Simulation summary

Task: estimate the rev-vdW-DF2 result for IrO(hfac)* on Ir(111) (hfac: hexafluoroacetylacetonate).
Answer: shortest bond from adsorbate Ir to surface Ir 2.47 Å, shortest bond from adsorbate O to surface Ir 1.98 Å, shortest bond from adsorbate C to surface Ir 2.15 Å, longest Ir-O bond length within the adsorbate 2.09 Å, longest O-C bond length within the adsorbate 1.42 Å and longest C-C bond length within the adsorbate 1.54 Å